{"compound": "Li3Hg2In3Se8", "space_group": "P-4", "method": "DFT-r2SCAN", "Voigt–Reuss–Hill shear modulus [GPa]": 14.36, "Hill Young's modulus EH [GPa]": 38.19, "elastic tensor component C11 [GPa]": 47.08, "elastic tensor component C12 [GPa]": 30.20, "elastic tensor component C13 [GPa]": 32.91, "elastic tensor component C33 [GPa]": 50.69}
{"compound": "TlKTe2", "space_group": "No. 140", "method": "DFT-PBEsol", "Voigt–Reuss–Hill shear modulus [GPa]": 8.74, "Hill Young's modulus EH [GPa]": 22.66, "elastic tensor component C11 [GPa]": 31.79, "elastic tensor component C12 [GPa]": 13.34, "elastic tensor component C13 [GPa]": 9.03, "elastic tensor component C33 [GPa]": 41.22}
{"compound": "Ti3Si2Ge4", "space_group": "No. 5", "method": "PET-MAD-S 1.6 (machine-learned potential)", "Voigt–Reuss–Hill shear modulus [GPa]": 81.93, "Hill Young's modulus EH [GPa]": 198.3, "frequency of the highest optical mode at Γ in the computed cell [cm^-1]": 328.1, "TiSi2–TiGe2 mixing energy (P6222 endmembers as reference) [meV per atom]": 18.61, "ν (Hill average)": 0.210, "polycrystalline P-wave velocity [km s⁻¹]": 6.117}
{"compound": "Si11Ge", "space_group": "No. 5", "method": "PET-OMAD-S (machine-learned potential)", "Voigt–Reuss–Hill shear modulus [GPa]": 49.02, "Hill Young's modulus EH [GPa]": 120.1, "frequency of the highest optical mode at Γ in the computed cell [cm^-1]": 497.9, "ν (Hill average)": 0.225, "empirical Vickers hardness estimate [GPa]": 7.403, "polycrystalline P-wave velocity [km s⁻¹]": 6.812}
{"compound": "InCaN", "space_group": "No. 129", "method": "PET-OMat-S (machine-learned potential)", "Voigt–Reuss–Hill shear modulus [GPa]": 44.75, "Hill Young's modulus EH [GPa]": 110.3, "elastic tensor component C11 [GPa]": 114.2, "elastic tensor component C12 [GPa]": 39.42, "elastic tensor component C13 [GPa]": 31.61, "elastic tensor component C33 [GPa]": 200.1}
{"compound": "ZrCl2Br2", "space_group": "No. 13", "method": "r2SCAN+D3(BJ)", "Voigt–Reuss–Hill shear modulus [GPa]": 5.78, "Hill Young's modulus EH [GPa]": 14.93, "ν (Hill average)": 0.292}
{"compound": "Ca4Sr4SiGe3", "space_group": "No. 107", "method": "DFT-PBEsol", "Voigt–Reuss–Hill shear modulus [GPa]": 19.90, "Hill Young's modulus EH [GPa]": 49.84, "frequency of the highest optical mode at Γ in the computed cell [cm^-1]": 248.2, "SrCaGe–SrCaSi mixing energy (P4/nmm endmembers as reference) [meV per atom]": 0.116, "ν (Hill average)": 0.253, "polycrystalline P-wave velocity [km s⁻¹]": 4.185}
{"compound": "Cs2K4IBr5", "space_group": "Cmmm", "method": "DFT-PBEsol", "Voigt–Reuss–Hill shear modulus [GPa]": 6.25, "Hill Young's modulus EH [GPa]": 16.16, "frequency of the highest optical mode at Γ in the computed cell [cm^-1]": 127.1, "CsK2Br3–CsK2I3 mixing energy (I4/mmm endmembers as reference) [meV per atom]": 18.31, "ν (Hill average)": 0.292, "polycrystalline P-wave velocity [km s⁻¹]": 2.601}
{"compound": "Cu6TaTi2", "space_group": "No. 191", "method": "PET-MAD-S 1.6 (machine-learned potential)", "Voigt–Reuss–Hill shear modulus [GPa]": 46.77, "Hill Young's modulus EH [GPa]": 126.0, "elastic tensor component C11 [GPa]": 243.5, "elastic tensor component C12 [GPa]": 97.68, "elastic tensor component C13 [GPa]": 83.42, "elastic tensor component C33 [GPa]": 224.8}
{"compound": "CaGeSeO6", "space_group": "No. 149", "method": "MACE-MPA-0 (machine-learned potential)", "Voigt–Reuss–Hill shear modulus [GPa]": 57.57, "Hill Young's modulus EH [GPa]": 147.9, "elastic tensor component C11 [GPa]": 273.1, "elastic tensor component C12 [GPa]": 112.5, "elastic tensor component C13 [GPa]": 53.44, "elastic tensor component C33 [GPa]": 133.4}
{"compound": "NaBi2NbO6", "space_group": "P21/c", "method": "MACE-MPA-0 (machine-learned potential)", "Voigt–Reuss–Hill shear modulus [GPa]": 36.00, "Hill Young's modulus EH [GPa]": 92.22, "ν (Hill average)": 0.281, "polycrystalline P-wave velocity [km s⁻¹]": 4.024, "transverse sound velocity vt of the polycrystalline aggregate [km s⁻¹]": 2.221, "Debye temperature from elastic constants [K]": 303.4}
{"compound": "SnGeSi2O8", "space_group": "No. 1", "method": "SevenNet-0 (machine-learned potential)", "Voigt–Reuss–Hill shear modulus [GPa]": 18.68, "Hill Young's modulus EH [GPa]": 43.45, "frequency of the highest optical mode at Γ in the computed cell [cm^-1]": 1103, "GeSiO4–SnSiO4 mixing energy (Pc endmembers as reference) [meV per atom]": -3.042, "ν (Hill average)": 0.163, "polycrystalline P-wave velocity [km s⁻¹]": 3.922}
{"compound": "Nb5Tl", "space_group": "Cmmm", "method": "PET-OMat-S (machine-learned potential)", "Voigt–Reuss–Hill shear modulus [GPa]": 57.22, "Hill Young's modulus EH [GPa]": 152.9, "frequency of the highest optical mode at Γ in the computed cell [cm^-1]": 223.4, "ν (Hill average)": 0.336, "polycrystalline P-wave velocity [km s⁻¹]": 4.871, "transverse sound velocity vt of the polycrystalline aggregate [km s⁻¹]": 2.422}
{"compound": "Nb3TaTi3C7", "space_group": "No. 160", "method": "PET-OMat-S (machine-learned potential)", "Voigt–Reuss–Hill shear modulus [GPa]": 171.8, "Hill Young's modulus EH [GPa]": 426.5, "elastic tensor component C11 [GPa]": 499.2, "elastic tensor component C12 [GPa]": 157.5, "elastic tensor component C13 [GPa]": 172.1, "elastic tensor component C33 [GPa]": 468.0}
{"compound": "Nb6CP2", "space_group": "No. 12", "method": "SevenNet-l3i5 (machine-learned potential)", "Voigt–Reuss–Hill shear modulus [GPa]": 56.58, "Hill Young's modulus EH [GPa]": 152.5, "ν (Hill average)": 0.347, "polycrystalline P-wave velocity [km s⁻¹]": 5.683, "transverse sound velocity vt of the polycrystalline aggregate [km s⁻¹]": 2.748, "Debye temperature from elastic constants [K]": 368.4}
{"compound": "3R-tungsten disulphide", "space_group": "No. 160", "measured": "WS2 (P63/mmc): Young's modulus = 302.4 GPa (monolayer)", "method": "MACE-MPA-0+D3(BJ) (machine-learned potential)", "Voigt–Reuss–Hill shear modulus [GPa]": 37.11, "Hill Young's modulus EH [GPa]": 92.24, "elastic tensor component C11 [GPa]": 269.3, "elastic tensor component C12 [GPa]": 56.06, "elastic tensor component C13 [GPa]": 10.04, "elastic tensor component C33 [GPa]": 43.99}
{"compound": "yttrium scandate (YScO3)", "space_group": "No. 31", "method": "DFT-PBEsol", "Voigt–Reuss–Hill shear modulus [GPa]": 64.27, "Hill Young's modulus EH [GPa]": 169.9, "Sc2O3–Y2O3 mixing energy (Pnma endmembers as reference) [meV per atom]": 33.20, "ν (Hill average)": 0.322, "polycrystalline P-wave velocity [km s⁻¹]": 6.800, "transverse sound velocity vt of the polycrystalline aggregate [km s⁻¹]": 3.488}
{"compound": "Rh8Ni6SnGe", "space_group": "Cmmm", "method": "DFT-r2SCAN", "remark": "doubtful", "Voigt–Reuss–Hill shear modulus [GPa]": 75.95, "Hill Young's modulus EH [GPa]": 204.4, "frequency of the highest optical mode at Γ in the computed cell [cm^-1]": 257.1, "ν (Hill average)": 0.345, "polycrystalline P-wave velocity [km s⁻¹]": 5.447, "transverse sound velocity vt of the polycrystalline aggregate [km s⁻¹]": 2.647}
{"compound": "GaAlInBP4", "space_group": "No. 6", "method": "DFT-PBEsol", "Voigt–Reuss–Hill shear modulus [GPa]": 48.99, "Hill Young's modulus EH [GPa]": 123.5, "InAl2BP4–InGa2BP4 mixing energy (Amm2 endmembers as reference) [meV per atom]": 0.316, "ν (Hill average)": 0.260, "empirical Vickers hardness estimate [GPa]": 7.397, "polycrystalline P-wave velocity [km s⁻¹]": 6.342}
{"compound": "Al3N2As", "space_group": "Cmc21", "method": "MACE-MPA-0 (machine-learned potential)", "Voigt–Reuss–Hill shear modulus [GPa]": 57.77, "Hill Young's modulus EH [GPa]": 153.0, "frequency of the highest optical mode at Γ in the computed cell [cm^-1]": 634.5, "ν (Hill average)": 0.325, "polycrystalline P-wave velocity [km s⁻¹]": 7.753, "transverse sound velocity vt of the polycrystalline aggregate [km s⁻¹]": 3.951}
{"compound": "ZnMgSe2", "space_group": "No. 8", "method": "MACE-MPA-0 (machine-learned potential)", "Voigt–Reuss–Hill shear modulus [GPa]": 20.63, "Hill Young's modulus EH [GPa]": 54.47, "frequency of the highest optical mode at Γ in the computed cell [cm^-1]": 274.7, "ν (Hill average)": 0.320, "polycrystalline P-wave velocity [km s⁻¹]": 4.394, "transverse sound velocity vt of the polycrystalline aggregate [km s⁻¹]": 2.259}
{"compound": "Ga4In2PSb5", "space_group": "No. 156", "method": "MACE-MPA-0 (machine-learned potential)", "Voigt–Reuss–Hill shear modulus [GPa]": 23.22, "Hill Young's modulus EH [GPa]": 60.00, "elastic tensor component C11 [GPa]": 79.26, "elastic tensor component C12 [GPa]": 36.63, "elastic tensor component C13 [GPa]": 26.08, "elastic tensor component C33 [GPa]": 96.06}
{"compound": "NbCrB8", "space_group": "C2/m", "method": "PET-OMat-S (machine-learned potential)", "Voigt–Reuss–Hill shear modulus [GPa]": 199.0, "Hill Young's modulus EH [GPa]": 470.5, "frequency of the highest optical mode at Γ in the computed cell [cm^-1]": 898.1, "CrB4–NbB4 mixing energy (Immm endmembers as reference) [meV per atom]": 51.00, "ν (Hill average)": 0.182, "polycrystalline P-wave velocity [km s⁻¹]": 10.57}
{"compound": "ZrHf3O2", "space_group": "No. 12", "method": "MACE-MPA-0 (machine-learned potential)", "Voigt–Reuss–Hill shear modulus [GPa]": 84.31, "Hill Young's modulus EH [GPa]": 221.6, "frequency of the highest optical mode at Γ in the computed cell [cm^-1]": 406.0, "ν (Hill average)": 0.314, "polycrystalline P-wave velocity [km s⁻¹]": 5.136, "transverse sound velocity vt of the polycrystalline aggregate [km s⁻¹]": 2.674}
{"compound": "GaInAg2Y4", "space_group": "No. 166", "method": "PET-OMAD-S (machine-learned potential)", "Voigt–Reuss–Hill shear modulus [GPa]": 27.16, "Hill Young's modulus EH [GPa]": 71.55, "elastic tensor component C11 [GPa]": 106.2, "elastic tensor component C12 [GPa]": 51.42, "elastic tensor component C13 [GPa]": 37.93, "elastic tensor component C33 [GPa]": 120.3}
{"compound": "NaSi3Ge3", "space_group": "No. 36", "method": "MACE-MPA-0 (machine-learned potential)", "remark": "doubtful: it relaxed to a cell whose proportions differ from the given one's by over 8%", "Voigt–Reuss–Hill shear modulus [GPa]": 28.61, "Hill Young's modulus EH [GPa]": 73.78, "frequency of the highest optical mode at Γ in the computed cell [cm^-1]": 335.3, "NaSi6–NaGe6 mixing energy (Cmcm endmembers as reference) [meV per atom]": 20.11, "ν (Hill average)": 0.289, "polycrystalline P-wave velocity [km s⁻¹]": 5.094}
{"compound": "Ba3RaF8", "space_group": "Pm-3m", "method": "DFT-HSE06", "Voigt–Reuss–Hill shear modulus [GPa]": 24.80, "Hill Young's modulus EH [GPa]": 64.85, "RaF2–BaF2 mixing energy (Fm-3m endmembers as reference) [meV per atom]": 2.451, "ν (Hill average)": 0.307, "polycrystalline P-wave velocity [km s⁻¹]": 4.080, "transverse sound velocity vt of the polycrystalline aggregate [km s⁻¹]": 2.151}
{"compound": "ZnMg2Si", "space_group": "No. 38", "method": "PET-OMAD-S (machine-learned potential)", "Voigt–Reuss–Hill shear modulus [GPa]": 28.04, "Hill Young's modulus EH [GPa]": 72.15, "ν (Hill average)": 0.287, "polycrystalline P-wave velocity [km s⁻¹]": 5.429, "transverse sound velocity vt of the polycrystalline aggregate [km s⁻¹]": 2.969, "Debye temperature from elastic constants [K]": 372.4}
{"compound": "PdRb2Se2", "space_group": "No. 71", "method": "BEEF-vdW", "Voigt–Reuss–Hill shear modulus [GPa]": 12.42, "Hill Young's modulus EH [GPa]": 31.95, "ν (Hill average)": 0.286, "polycrystalline P-wave velocity [km s⁻¹]": 3.004, "transverse sound velocity vt of the polycrystalline aggregate [km s⁻¹]": 1.644, "Debye temperature from elastic constants [K]": 172.9}
{"compound": "Zr6CO2", "space_group": "No. 162", "method": "SevenNet-0 (machine-learned potential)", "Voigt–Reuss–Hill shear modulus [GPa]": 18.23, "Hill Young's modulus EH [GPa]": 52.49, "elastic tensor component C11 [GPa]": 208.0, "elastic tensor component C12 [GPa]": 123.8, "elastic tensor component C13 [GPa]": 119.3, "elastic tensor component C33 [GPa]": 174.6}
{"compound": "ScNiZnAl", "space_group": "Imm2", "method": "PET-OMat-S (machine-learned potential)", "Voigt–Reuss–Hill shear modulus [GPa]": 44.49, "Hill Young's modulus EH [GPa]": 117.4, "ν (Hill average)": 0.320, "polycrystalline P-wave velocity [km s⁻¹]": 5.549, "transverse sound velocity vt of the polycrystalline aggregate [km s⁻¹]": 2.857, "Debye temperature from elastic constants [K]": 386.8}
{"compound": "AgSrBaSbO6", "space_group": "No. 82", "method": "DFT-HSE06", "Voigt–Reuss–Hill shear modulus [GPa]": 34.26, "Hill Young's modulus EH [GPa]": 93.70, "ν (Hill average)": 0.367, "polycrystalline P-wave velocity [km s⁻¹]": 4.993, "transverse sound velocity vt of the polycrystalline aggregate [km s⁻¹]": 2.285, "Debye temperature from elastic constants [K]": 318.6}